Calculated properties

4H-SiC (space group No. 186), Mg–F complex (Mg_{Si}–F_{i}), 4H phase, +1 charge state, spin-1 state, on the Si k site, near-Cs symmetry by DD-PBE0 on HSE06 geometries (remark: such values missed their lab check; not corrected for spin contamination; D's sign means little) → spin-spin dipolar zero-field splitting parameter D 1394 MHz, magnitude of the zero-field splitting parameter E (spin-spin contribution only) 457 MHz